At the r2SCAN level, an O-for-B substitution in hP16-WB3 (1 out of 36) (remark: doubtful: a label or description may not fit the structure that was computed) shows an average distance from the dopant site to its 3 nearest neighbors of 1.916 Å. According to HSE06, a Br-for-O substitution in MgSiO3 ilmenite (dopant: Br, 16.7%) has an average distance from the dopant site to its 3 nearest neighbors of 2.744 Å and a relative change in mean atomic volume of 67.55 %. According to r2SCAN, Au substituting for Si in BaSi2 in P6/mmm (4.17% Au) has an average distance from the dopant site to its 3 nearest neighbors of 2.435 Å. According to r2SCAN+rVV10, a N-for-S substitution (site 2 of 4) in triclinic MnSb2S4 in No. 2 (1 out of 16) (remark: not the ground state) has an average distance from the dopant site to its 3 nearest neighbors of 2.057 Å. At the PBEsol level, Pd substituting for Li (3-fold site) in Li2O in Pnma (12.5% Pd) shows an average distance from the dopant site to its 3 nearest neighbors of 2.240 Å and a relative change in mean atomic volume of 26.02 %. According to PBEsol, a P-for-O substitution (site 7 of 8) in monoclinic AgNb3O8 in No. 8 (1 out of 24) has an average distance from the dopant site to its 3 nearest neighbors of 2.408 Å and a relative change in mean atomic volume of 1.099 %. At the r2SCAN level, a Cl-for-Se substitution (next to 2 Mo and 1 Sn) in a sheet of SnMoSe4 (1 out of 24) (remark: doubtful: the result may have an error that comes from the set-up or the analysis) shows an average distance from the dopant site to its 3 nearest neighbors of 2.723 Å. At the r2SCAN level, a Sn-for-Ti substitution (site 2 of 3) in trigonal Ti3TaGa2N2 in No. 156 (1 out of 12) (remark: doubtful: a label or description may not fit the structure that was computed) shows an average distance from the dopant site to its 3 nearest neighbors of 2.625 Å. At the r2SCAN level, Ta substituting for Bi in Bi2Si3O9 in P63/m (1 in 4) shows an average distance from the dopant site to its 3 nearest neighbors of 1.892 Å and a relative change in mean atomic volume of 7.915 %. According to r2SCAN+D3(BJ), an Al-for-Te substitution in orthorhombic Bi2TeO5 in No. 39 (1 out of 4) has an average distance from the dopant site to its 3 nearest neighbors of 1.766 Å and a relative change in mean atomic volume of -5.521 %. According to r2SCAN, a P-for-O substitution (site 3 of 3) in triclinic CuTiO3 in No. 2 (1 out of 18) has an average distance from the dopant site to its 3 nearest neighbors of 1.820 Å and a relative change in mean atomic volume of 21.70 %. According to r2SCAN, a Tl-for-Sn substitution in rhombohedral RbSnCl3 in No. 148 (dopant: Tl, 25%) has an average distance from the dopant site to its 3 nearest neighbors of 3.139 Å and a relative change in mean atomic volume of -8.544 %. At the r2SCAN+rVV10 level, a Pt-for-Ge substitution in orthorhombic GeSe (dopant: Pt, 25%) shows an average distance from the dopant site to its 3 nearest neighbors of 2.443 Å and a relative change in mean atomic volume of -7.001 %. At the r2SCAN level, an Ag-for-Cu substitution in triclinic CuNbO3 in No. 2 (1 out of 6) (remark: doubtful: a label or description may not fit the structure that was computed) shows an average distance from the dopant site to its 3 nearest neighbors of 2.274 Å. At the r2SCAN level, a Pt-for-Ag substitution in monoclinic Ag2CO3 in No. 11 (1 out of 12) (remark: doubtful: the result may have an error that comes from the set-up or the analysis) shows an average distance from the dopant site to its 3 nearest neighbors of 2.223 Å. According to r2SCAN, a Cd-for-Sb substitution in a sheet of Cu2Sb2S5 (1 out of 8) has an average distance from the dopant site to its 3 nearest neighbors of 2.449 Å. At the rev-vdW-DF2 level, an I-for-S substitution in trigonal ordered AlTe0.25Se0.5S0.25 in No. 156 (1 out of 4) (remark: doubtful: the cell, or its vacuum, may be too small for this result) shows an average distance from the dopant site to its 3 nearest neighbors of 2.913 Å. According to PBEsol, P substituting for As in As2Se5 in Fdd2 (1 in 12) has an average distance from the dopant site to its 3 nearest neighbors of 2.282 Å. According to HSE06+D3, a Mg-for-As substitution in monoclinic AsOF in No. 14 (1 out of 8) has an average distance from the dopant site to its 3 nearest neighbors of 2.002 Å and a relative change in mean atomic volume of -9.831 %. According to HSE06, a H-for-O substitution (next to 1 Au and 2 Mn) in triclinic MnAuO3 in No. 2 (1 out of 18) (remark: not the ground state; doubtful: the result may have an error that comes from the set-up or the analysis) has an average distance from the dopant site to its 3 nearest neighbors of 2.074 Å. At the r2SCAN level, a Ga-for-B substitution (site 1 of 3) in ω-WB2 (dopant: Ga, 12.5%) (remark: doubtful) shows an average distance from the dopant site to its 3 nearest neighbors of 2.123 Å. According to r2SCAN+D3(BJ), a Lu-for-Te substitution (site 3 of 3) in monoclinic As2Te3 (1 out of 18) has an average distance from the dopant site to its 3 nearest neighbors of 3.003 Å and a relative change in mean atomic volume of -1.598 %. According to r2SCAN, a Sb-for-Se substitution in a sheet of ZrSn2Se6 (1 out of 24) (remark: doubtful: a label or description may not fit the structure that was computed) has an average distance from the dopant site to its 3 nearest neighbors of 2.741 Å. At the r2SCAN level, Si substituting for O (site 1 of 2) in BaNi4O8 in R-3m (1 in 16) (remark: doubtful: a label or description may not fit the structure that was computed) shows an average distance from the dopant site to its 3 nearest neighbors of 1.630 Å. At the r2SCAN level, Sb substituting for Se (site 4 of 6) in a sheet of PdZrWSe6 (1 in 18) (remark: doubtful: the result may have an error that comes from the set-up or the analysis) shows an average distance from the dopant site to its 3 nearest neighbors of 2.733 Å. At the r2SCAN level, a Br-for-B substitution in AlB2-type NbB2 (dopant: Br, 6.25%) shows an average distance from the dopant site to its 3 nearest neighbors of 2.563 Å and a relative change in mean atomic volume of 11.54 %. According to r2SCAN+D3(BJ), a Br-for-Te substitution (site 1 of 3) in monoclinic ordered GaTe0.375Se0.625 in No. 6 (1 out of 6) (remark: doubtful: the k-mesh, or the interpolation on it, may be too coarse) has an average distance from the dopant site to its 3 nearest neighbors of 2.662 Å. According to r2SCAN, a N-for-O substitution (next to 2 Sc and 1 Ta) in orthorhombic ordered ScTa0.5Nb0.5O4 in No. 71 (dopant: N, 4.17%) (remark: doubtful: a reported test of magnetic order or of stability may not show what is said of it) has an average distance from the dopant site to its 3 nearest neighbors of 2.096 Å. At the r2SCAN+D3(BJ) level, an As-for-O substitution in CdI2-type NiO2 (1 out of 18) (remark: doubtful: two programs disagree under rev-vdW-DF2) shows an average distance from the dopant site to its 3 nearest neighbors of 1.840 Å. According to r2SCAN+D3(BJ), Au substituting for Ag in AgC4N3 in Ima2 (1 in 6) (remark: doubtful: the result may have an error that comes from the set-up or the analysis) has an average distance from the dopant site to its 3 nearest neighbors of 2.294 Å. According to r2SCAN, a Pb-for-Bi substitution in monoclinic ZnBi2O4 in No. 12 (1 out of 8) (remark: doubtful: the cell's symmetry or starting geometry may have kept it from a lower structure) has an average distance from the dopant site to its 3 nearest neighbors of 2.271 Å. At the r2SCAN level, a Sb-for-Ge substitution (site 2 of 7) in monoclinic Y4Ge7 in No. 4 (1 out of 28) (remark: doubtful: the cells may differ in a second way, such as a distortion that only some of them made, so their differences needn't come from the stated change) shows an average distance from the dopant site to its 3 nearest neighbors of 2.878 Å and a relative change in mean atomic volume of 1.253 %.